formula; symmetry; case; functional; result
wurtzite ZnO; P63mc; Au on Zn's site, charge -1, Au relaxed off the site; HSE06; "shortest Au–O distance among the neighbors of Au and of its initial site 2.05 Å; stretching constant k(Au–O) for the nearest O among atoms neighboring Au or its starting site 11.4 eV/Å²; Au–O distance for the 2nd nearest O atom among the neighbors of Au and of its initial site 2.07 Å; spring constant for stretching between gold and the 2nd closest oxygen atom adjacent to it or to its initial position 10.4 eV/Å²; shortest Au–Zn distance among the neighbors of Au and of its initial site 2.59 Å; stretching constant k(Au–Zn) for the nearest Zn among atoms neighboring Au or its starting site 4.2 eV/Å²"
beta-Ga2O3; C2/m; Au dopant on a Ga site (Au_Ga), octahedral Ga site, +2 charge state; HSE06; "distance between Au and its 4 nearest O neighbours 1.98 Å; spring constant along the Au–O axis for each of the 4 nearest O atoms 15.8 eV/Å²; d(Au–O) for the 5th–6th nearest O atoms 2.01 Å; bond-stretching force constant k between Au and its 5th through 6th closest O atoms 13.3 eV/Å²"
corundum (Al2O3); -; Au dopant on an Al site (Au_Al), charge state -2, Au relaxed off-center; HSE06; "interatomic distance from Au to each of its 3 nearest O among the neighbours of Au and of its original site 2.07 Å; k_stretch(Au–O) for the 3 nearest O neighbouring Au or its starting site 11.7 eV/Å²; Au–O distance (4th to 6th nearest O among the neighbors of Au and of its initial site) 2.65 Å; radial force constant for the 4th to 6th shortest Au–O contacts (counting O atoms neighbouring Au or its unrelaxed site) 2.3 eV/Å²"